Computed values

When an isolated slab with 4 metal-atom layers built from bulk ferroelectric Pca21 HfO2 in the (111) orientation (polar c axis, 45 Å² surface cell with 4 H2O adsorbed per face and 1 H⁺ moved from the P+ face to the P− face) is calculated with r²SCAN+rVV10 (remark: not checked against measurements; some molecules are loosely bound and turn easily; sensitive to the arrangement of H), the electron potential energy in vacuum outside the positive polar surface minus that outside the negative one is 0.85 eV.
We ran transition-state theory on r²SCAN+rVV10 on an individual indium adatom on the surface of monolayer 1T-PtSe2 (remark: this method missed its lab check on barriers; may depend on the cell and k-mesh) and found that its site-to-site jump frequency per path along the easiest direction at 25 °C is 2.8e+09 s⁻¹, its site-to-site jump frequency per path along the easiest direction at 100 °C is 9.8e+09 s⁻¹ and its site-to-site jump frequency per path along the easiest direction at 250 °C is 4.2e+10 s⁻¹.